1. TiV6Mo5, (010) film, about 13 Å thick ({110} on the underlying cubic axes): LDA density of states within about 0.2 eV of the Fermi level 1.117 states/eV per atom
2. monoclinic As1 Sc3 Se2(010) surface (space group C2/m), slab thickness = 17.2 Å: r2SCAN density of states within about 0.2 eV of the Fermi level 0.546 states/eV per atom
3. Ca2Pt2In (space group C2/c): HISS density of states within about 0.2 eV of the Fermi level 0.285 states/eV per atom
4. tetragonal Al1 Ru2 W1(110) surface (space group P4/mmm), slab thickness = 6.3 Å: vdW-DF2 density of states within about 0.2 eV of the Fermi level 0.944 states/eV per atom
5. orthorhombic Cr1 Ga2 Sb2(010) surface (space group Ibam), slab thickness = 11.7 Å: PBEsol density of states within about 0.2 eV of the Fermi level 0.142 states/eV per atom, largest spin moment on one atom 1.977 μB
6. monoclinic N3 Nb1 Ti1 Zr1(010) surface (space group C2/c), slab thickness = 4.7 Å: HSE06 density of states within about 0.2 eV of the Fermi level 0.452 states/eV per atom
7. Pt2 Sc3, (10-10) film, roughly 12 Å in thickness, outermost Pt sites occupied by Ag: LDA density of states within about 0.2 eV of the Fermi level 0.991 states/eV per atom
8. orthorhombic N1 Ti1 Zr2(010) surface (space group Immm), slab thickness = 6.1 Å: r2SCAN+SOC density of states within about 0.2 eV of the Fermi level 0.732 states/eV per atom
9. cubic Al3 V2(001) surface (space group P4_132), slab thickness = 8.3 Å: HSE06 density of states within about 0.2 eV of the Fermi level 0.541 states/eV per atom
10. tetragonal Ag1 Ga2 Pt2(100) surface (space group P4/mbm), slab thickness = 11.1 Å: PBEsol density of states within about 0.2 eV of the Fermi level 0.293 states/eV per atom
11. Nb4SiBi2 (space group I4/mcm), (100) surface, 10.5 Å film: HSE06 density of states within about 0.2 eV of the Fermi level 0.567 states/eV per atom
12. MgY3Pd2CuAl2 (space group Amm2): r2SCAN+rVV10 density of states within about 0.2 eV of the Fermi level 0.577 states/eV per atom
13. hexagonal Bi2 La6 Zn1(10-10) surface (space group P-62m), slab thickness = 22.4 Å: LDA density of states within about 0.2 eV of the Fermi level 1.554 states/eV per atom
14. V3Te2 (space group I4/mmm), sheet, 1 layer: HSE06+D3(BJ) density of states within about 0.2 eV of the Fermi level 0.512 states/eV per atom
15. YNi2Al2 (space group I4/mmm), (100) surface, 5.9 Å film: r2SCAN+rVV10 density of states within about 0.2 eV of the Fermi level 0.606 states/eV per atom
16. monoclinic As4 Pd1 Pt1(001) surface (space group P2_1/c), slab thickness = 9.0 Å: PBEsol density of states within about 0.2 eV of the Fermi level 0.422 states/eV per atom
17. La3Pt3P2 (space group Cmcm), (001) surface, 7.7 Å film: r2SCAN density of states within about 0.2 eV of the Fermi level 0.603 states/eV per atom
18. tetragonal Mg2 Pd3 Zn1(110) surface (space group P4/mmm), slab thickness = 4.2 Å: r2SCAN density of states within about 0.2 eV of the Fermi level 0.359 states/eV per atom
19. orthorhombic Nb1 Pt1 Si1(010) surface (space group Pnma), slab thickness = 7.6 Å: HISS density of states within about 0.2 eV of the Fermi level 0.568 states/eV per atom
20. tetragonal Mo1 Ni2 Si2(100) surface (space group P4/mbm), slab thickness = 6.7 Å: r2SCAN density of states within about 0.2 eV of the Fermi level 0.580 states/eV per atom
21. trigonal Al1 Co4 W1(10-10) surface (space group P-3m1), slab thickness = 8.0 Å: HISS density of states within about 0.2 eV of the Fermi level 0.257 states/eV per atom, spin polarisation near the Fermi level 18.70 %, largest spin moment on one atom 2.268 μB
22. Ba2 S3 Y1, (10-10) film, with a thickness of about 14 Å, orientation given in the ordered crystal's own axes: HSE06 density of states within about 0.2 eV of the Fermi level 0.228 states/eV per atom
23. Ni3AgSn2Bi (space group Cm), (010) surface, 6.3 Å film: HISS density of states within about 0.2 eV of the Fermi level 0.396 states/eV per atom
24. tetragonal Cl2 Cu1 F1 K1(100) surface (space group I4/mcm), slab thickness = 13.9 Å: r2SCAN density of states within about 0.2 eV of the Fermi level 0.227 states/eV per atom
25. tetragonal Cr1 Hf2 In1 (space group P4/mmm): r2SCAN density of states within about 0.2 eV of the Fermi level 0.616 states/eV per atom, mean Fermi velocity 3.373 10⁵ m/s
26. B1 gallium phosphide(001) surface, slab thickness = 12.7 Å: r2SCAN density of states within about 0.2 eV of the Fermi level 0.558 states/eV per atom
27. YZrPSe (space group R3m), (11-20) surface, 5.7 Å film: PBEsol density of states within about 0.2 eV of the Fermi level 0.551 states/eV per atom
28. Ba1 Cu2 Rh1, (11-20) film, approximately 8 Å thick, indexed in the ordered unit cell, with Ag on the outermost Cu sites: HSE06 density of states within about 0.2 eV of the Fermi level 0.418 states/eV per atom
29. tetragonal Fe1 Ir2 Ti3 (space group P4/mmm): PBEsol density of states within about 0.2 eV of the Fermi level 0.772 states/eV per atom
30. orthorhombic Bi1 Ge1 Y1(001) surface (space group Cmcm), slab thickness = 6.2 Å: PBEsol (remark: doubtful) density of states within about 0.2 eV of the Fermi level 0.677 states/eV per atom
31. tetragonal Al1 Rh2 Ti1(100) surface (space group I4/mmm), slab thickness = 8.2 Å: mBEEF density of states within about 0.2 eV of the Fermi level 0.673 states/eV per atom
32. tetragonal Al3 Co2(101) surface (space group I4/mmm), slab thickness = 8.6 Å: PBEsol density of states within about 0.2 eV of the Fermi level 0.544 states/eV per atom, spin polarisation near the Fermi level -5.49 %, largest spin moment on one atom 0.722 μB